Computed values

[ωB97M-V/SMD//B3LYP-D4] the aqueous cleavage of the Si-O bond of SiF3-OSi(OH)2F (a cluster model of SiO2) by water, 3 further explicit waters, in pure water, associative path (remark: this method missed its lab check; in ωB97M-V/SMD it lies below a neighboring minimum, so is no barrier from that side): ΔG(TS3, H transfer) vs. separated reactants at 25 °C = 19.3 kJ mol⁻¹
[PBE0-D3(BJ)/SMD//B3LYP-D4] the aqueous cleavage of the Si-F bond of Si(OSiH3)3-F (a cluster model of fluorinated SiO2) by water, 3 further explicit waters, in pure water, associative path (remark: this method missed its lab check; in ωB97M-V/SMD it lies below a neighboring minimum, so is no barrier from that side): ΔG(TS3, H transfer) vs. separated reactants at 25 °C = 52.5 kJ mol⁻¹